{"formula": "orthorhombic Ru2ZnAl3", "sg": "Cmmm, No. 65", "xc": "r2SCAN meta-GGA", "cell volume per atom [Å^3/atom]": 13.5}